First-principles data

crystal & space group & case & functional & remark & total spin moment per cell [μB] & highest spin moment of any atom [μB] \\
\hline
magnesium niobium oxide Mg$_{3}$Nb$_{6}$O$_{11}$ & P$\bar{3}$m1, No. 164 & vanadium substitutional on magnesium (4-fold site), 1-in-6 replacement & DFT-PBEsol & doubtful: the moment doesn't fit the electron count, so bands are partly filled on this k-mesh & 1.875 & 1.461 \\